Calculated properties

DFT-HSE06 run on two adjacent substitutional C atoms on Se sites within the same Se layer of suspended single-layer 2H-WSe2 finished: charge state with the lowest formation energy at midgap E_F = 0.00 e, highest accessible stable charge state q = 0.00 e, q_min (stable charge states) = -1 e
dielectric-dependent range-separated hybrid r2SCAN run on C_Se substitution with a neighbouring V_Se on the far side of free-standing 1L 2H-MoSe2 finished: charge state with the lowest formation energy at midgap E_F = 0.00 e, highest accessible stable charge state q = 1 e, q_min (stable charge states) = -1 e